{"formula": "a-GaZnO (Ga:Zn = 1:1)", "case": "Zn atom (bonded to 5 O; 3.96 Å from the defect) at an O vacancy (charge 0; the missing O was bonded to 1 Ga and 3 Zn; nearest metals Zn at 1.5 Å, Zn at 1.6 Å, Zn at 1.9 Å, Ga at 1.9 Å and Zn at 3.7 Å)", "xc": "HSE06 on r2SCAN geometries", "remark": "such values missed their lab check; a learned potential made the glass", "⁶⁷Zn quadrupole coupling C_Q (eQV_zz/h) [MHz]": -23.2}
{"formula": "amorphous In-Ga-Zn oxide (In:Ga:Zn = 1:3:6)", "case": "Zn atom (bonded to 4 O; 2.62 Å from the defect) at an O vacancy holding two H (charge +2; as one H on metal and a hydroxyl; the missing O was bonded to 4 Zn; nearest metals Zn at 1.8 Å, Zn at 2.1 Å, Zn at 2.7 Å, Zn at 2.9 Å and Ga at 3.5 Å)", "xc": "HSE06 on r2SCAN geometries", "remark": "such values missed their lab check; a learned potential made the glass", "⁶⁷Zn quadrupole coupling C_Q (eQV_zz/h) [MHz]": -39.0}
{"formula": "a-GaZnO (Ga:Zn = 1:5)", "case": "Zn atom (bonded to 4 O; 3.00 Å from the defect) at an O vacancy (charge +2; the missing O was bonded to 4 Zn; nearest metals Zn at 2.1 Å, Zn at 2.4 Å, Zn at 2.6 Å, Zn at 3.0 Å and Ga at 3.2 Å)", "xc": "LAK on r2SCAN geometries", "remark": "such values missed their lab check; a learned potential made the glass; includes a lasting rearrangement of the glass; the sign means little, as η is near 1", "⁶⁷Zn quadrupole coupling C_Q (eQV_zz/h) [MHz]": 23.9}
{"formula": "a-In–Ga–Zn–O with cation ratio In:Ga:Zn = 5:1:6", "case": "Zn atom (bonded to 4 O; 2.40 Å from the defect) at interstitial H (charge -1; as a hydroxyl; nearest metals Zn at 2.2 Å, Zn at 2.4 Å, In at 2.5 Å, Zn at 2.7 Å and In at 2.7 Å)", "xc": "HSE06 on r2SCAN geometries", "remark": "such values missed their lab check; a learned potential made the glass; it may ionize in a larger cell; metals trap two of the electrons, and in HSE06 such forms are almost never as stable as charge +1", "⁶⁷Zn quadrupole coupling C_Q (eQV_zz/h) [MHz]": -9.5}
{"formula": "a-InZnO (In:Zn = 1:1)", "case": "Zn atom (bonded to 5 O; to 4 O without the defect; 2.43 Å from the defect) at interstitial H (charge -1; as a hydroxyl; nearest metals Zn at 2.4 Å, Zn at 2.5 Å, Zn at 2.8 Å, Zn at 2.8 Å and Zn at 2.8 Å)", "xc": "r²SCAN", "remark": "such values missed their lab check; a learned potential made the glass; it may ionize in a larger cell; metals trap two of the electrons, and in HSE06 such forms are almost never as stable as charge +1", "⁶⁷Zn quadrupole coupling C_Q (eQV_zz/h) [MHz]": -5.4, "asymmetry ηQ of the quadrupole coupling tensor": 0.71}
{"formula": "a-InZnO (In:Zn = 1:2)", "case": "Zn atom (bonded to 4 O at 1.95 to 2.03 Å) (the higher in coupling of 2 such), defect-free, quenched sample 6", "xc": "LAK on r2SCAN geometries", "remark": "such values missed their lab check; a learned potential made the glass", "⁶⁷Zn quadrupole coupling C_Q (eQV_zz/h) [MHz]": 15.7}
{"formula": "a-GaZnO (Ga:Zn = 5:1)", "case": "Zn atom (with a share of the trapped electrons; neighbours O at 1.94, 2.05 and 2.31 Å; nearest metal Ga at 2.49 Å; 3.03 Å from the defect) at interstitial H (charge -1; as a hydroxyl; nearest metals Ga at 2.4 Å, Ga at 2.5 Å, Ga at 2.5 Å, Ga at 2.6 Å and Zn at 2.6 Å)", "xc": "r²SCAN", "remark": "such values missed their lab check; a learned potential made the glass; metals trap two of the electrons; includes a lasting rearrangement of the glass", "⁶⁷Zn quadrupole coupling C_Q (eQV_zz/h) [MHz]": 30.3, "asymmetry ηQ of the quadrupole coupling tensor": 0.57}
{"formula": "amorphous InGaZnO4 (cooled at 3 K/ps)", "case": "Zn atom (bonded to 4 O at 1.92 to 2.07 Å), defect-free, quenched sample 6", "xc": "r2SCAN with semicore states", "remark": "such values missed their lab check; a learned potential made the glass", "⁶⁷Zn quadrupole coupling C_Q (eQV_zz/h) [MHz]": 21.9}
{"formula": "a-InZnO (In:Zn = 1:3)", "case": "Zn atom (neighbours O at 1.95, 2.00, 2.14 and 2.19 Å; H at 1.65 Å; nearest metal Zn at 2.79 Å; 1.65 Å from the defect) at interstitial H (charge -1; as H on metal; nearest metals Zn at 1.7 Å, Zn at 1.8 Å, Zn at 2.4 Å, Zn at 3.0 Å and Zn at 3.3 Å)", "xc": "r²SCAN", "remark": "such values missed their lab check; a learned potential made the glass; it may ionize in a larger cell; usually not the lowest form at this charge", "⁶⁷Zn quadrupole coupling C_Q (eQV_zz/h) [MHz]": 7.8, "asymmetry ηQ of the quadrupole coupling tensor": 0.57}
{"formula": "amorphous In-Ga-Zn oxide (In:Ga:Zn = 1:2:1)", "case": "Zn atom (bonded to 5 O; to 4 O without the defect; 3.43 Å from the defect) at interstitial H (charge +1; as a hydroxyl; nearest metals Ga at 2.4 Å, Ga at 2.8 Å, Ga at 2.8 Å, Zn at 2.8 Å and Ga at 2.9 Å)", "xc": "HSE06 on r2SCAN geometries", "remark": "such values missed their lab check; a learned potential made the glass; includes a lasting rearrangement of the glass", "⁶⁷Zn quadrupole coupling C_Q (eQV_zz/h) [MHz]": 27.0}
{"formula": "a-InZnO (In:Zn = 1:5)", "case": "Zn atom (bonded to 5 O; 3.97 Å from the defect) at an O vacancy holding two H (charge +2; as one H on metal and a hydroxyl; the missing O was bonded to 2 In and 2 Zn; nearest metals Zn at 1.8 Å, In at 2.4 Å, In at 2.4 Å, Zn at 2.8 Å and Zn at 3.6 Å)", "xc": "r²SCAN", "remark": "such values missed their lab check; a learned potential made the glass", "⁶⁷Zn quadrupole coupling C_Q (eQV_zz/h) [MHz]": 6.2, "asymmetry ηQ of the quadrupole coupling tensor": 0.16}
{"formula": "a-In–Ga–Zn–O with cation ratio In:Ga:Zn = 1:1:4", "case": "Zn atom (bonded to 4 O and 1 H; to 4 O without the defect; 1.79 Å from the defect) at an O vacancy with one H 4.2 Å away (charge -1; as H on metal; the missing O was bonded to 1 In and 3 Zn; the metals nearest to the vacant site are Ga at 1.5 Å, In at 1.8 Å, Zn at 2.5 Å, Zn at 2.6 Å and Zn at 3.3 Å)", "xc": "LAK on r2SCAN geometries", "remark": "such values missed their lab check; a learned potential made the glass; metals trap two of the electrons, and in HSE06 such forms are almost never as stable as charge +1", "⁶⁷Zn quadrupole coupling C_Q (eQV_zz/h) [MHz]": 13.7}
{"formula": "a-GaZnO (Ga:Zn = 2:1)", "case": "Zn atom (bonded to 4 O; 2.32 Å from the defect) at interstitial H (charge +1; as a hydroxyl; nearest metals Zn at 2.3 Å, Ga at 2.4 Å, Ga at 2.9 Å, Zn at 3.0 Å and Ga at 3.1 Å)", "xc": "LAK on r2SCAN geometries", "remark": "such values missed their lab check; a learned potential made the glass; includes a lasting rearrangement of the glass", "⁶⁷Zn quadrupole coupling C_Q (eQV_zz/h) [MHz]": 10.6}
{"formula": "a-In–Ga–Zn–O with cation ratio In:Ga:Zn = 3:1:1", "case": "Zn atom (bonded to 4 O at 1.96 to 2.11 Å), defect-free, quenched sample 7", "xc": "r2SCAN with semicore states", "remark": "such values missed their lab check; a learned potential made the glass", "⁶⁷Zn quadrupole coupling C_Q (eQV_zz/h) [MHz]": 23.1}
{"formula": "amorphous In-Ga-Zn oxide (In:Ga:Zn = 1:4:1)", "case": "Zn atom (bonded to 4 O; 2.88 Å from the defect) at an O vacancy holding two H (charge 0; as two H on metals; the missing O was bonded to 3 Ga; nearest metals Ga at 2.1 Å, Ga at 2.3 Å, Ga at 2.9 Å, Zn at 3.0 Å and Ga at 3.2 Å)", "xc": "HSE06 on r2SCAN geometries", "remark": "such values missed their lab check; a learned potential made the glass; includes a lasting rearrangement of the glass", "⁶⁷Zn quadrupole coupling C_Q (eQV_zz/h) [MHz]": 8.9}
{"formula": "a-InZnO (In:Zn = 5:1)", "case": "Zn atom (bonded to 4 O; 3.56 Å from the defect) at interstitial H (charge -1; as H on metal; nearest metals In at 1.9 Å, In at 1.9 Å, In at 2.3 Å, In at 3.0 Å and Zn at 3.6 Å)", "xc": "r²SCAN", "remark": "such values missed their lab check; a learned potential made the glass; usually not the lowest form at this charge", "⁶⁷Zn quadrupole coupling C_Q (eQV_zz/h) [MHz]": 24.1, "asymmetry ηQ of the quadrupole coupling tensor": 0.80}
{"formula": "a-In–Ga–Zn–O with cation ratio In:Ga:Zn = 2:1:3", "case": "Zn atom (bonded to 5 O; 3.90 Å from the defect) at an O vacancy holding two H (charge 0; as two H on metals; the missing O was bonded to 3 In and 1 Zn; nearest metals In at 2.0 Å, Zn at 2.3 Å, In at 2.5 Å, In at 2.5 Å and Zn at 2.6 Å)", "xc": "r²SCAN", "remark": "such values missed their lab check; a learned potential made the glass", "⁶⁷Zn quadrupole coupling C_Q (eQV_zz/h) [MHz]": -6.9, "asymmetry ηQ of the quadrupole coupling tensor": 0.46}
{"formula": "a-InZnO (In:Zn = 2:1)", "case": "Zn atom (bonded to 4 O; 3.76 Å from the defect) at interstitial H (charge -1; as H on metal; nearest metals In at 1.8 Å, In at 1.9 Å, Zn at 2.9 Å, In at 3.0 Å and In at 3.2 Å)", "xc": "LAK on r2SCAN geometries", "remark": "such values missed their lab check; a learned potential made the glass; usually not the lowest form at this charge", "⁶⁷Zn quadrupole coupling C_Q (eQV_zz/h) [MHz]": 19.1}
{"formula": "a-In–Ga–Zn–O with cation ratio In:Ga:Zn = 1:1:2", "case": "Zn atom (bonded to 4 O; 2.59 Å from the defect) at interstitial H (charge -1; as H on metal; nearest metals Zn at 1.7 Å, Ga at 1.7 Å, Zn at 2.6 Å, Ga at 3.2 Å and In at 3.3 Å)", "xc": "HSE06 on r2SCAN geometries", "remark": "such values missed their lab check; a learned potential made the glass; usually not the lowest form at this charge; includes a lasting rearrangement of the glass", "⁶⁷Zn quadrupole coupling C_Q (eQV_zz/h) [MHz]": 23.7}
{"formula": "a-In–Ga–Zn–O with cation ratio In:Ga:Zn = 2:3:1", "case": "Zn atom (bonded to 5 O; 3.46 Å from the defect) at an O vacancy (charge 0; the missing O was bonded to 1 In and 2 Ga; nearest metals Ga at 1.7 Å, Ga at 1.8 Å, In at 2.6 Å, In at 3.2 Å and Zn at 3.5 Å)", "xc": "r²SCAN", "remark": "such values missed their lab check; a learned potential made the glass", "⁶⁷Zn quadrupole coupling C_Q (eQV_zz/h) [MHz]": -23.9, "asymmetry ηQ of the quadrupole coupling tensor": 0.28}
{"formula": "amorphous Ga-Zn oxide (Ga:Zn = 1:2)", "case": "Zn atom (bonded to 4 O; 3.62 Å from the defect) at interstitial H (charge -1; as a hydroxyl; nearest metals Ga at 2.4 Å, Zn at 2.4 Å, Zn at 2.5 Å, Zn at 2.6 Å and Zn at 2.7 Å)", "xc": "LAK on r2SCAN geometries", "remark": "such values missed their lab check; a learned potential made the glass; metals trap two of the electrons, and in HSE06 such forms are almost never as stable as charge +1; the sign means little, as η is near 1", "⁶⁷Zn quadrupole coupling C_Q (eQV_zz/h) [MHz]": -12.8}